Computed values

Task: estimate the PBEsol on HSE06 geometries result for the point defect Cu<sub>Zn</sub> in zincite (ZnO) (charge +1, spin 1, about C1 symmetry, nucleus: Zn with 4 O at 1.95 to 2.05 Å, 3.22 Å from the atom with the most spin).
Answer: quadrupole coupling eQVzz/h of ⁶⁷Zn 13.9 MHz and net spin on the atom (in its Voronoi cell) 0.010 electrons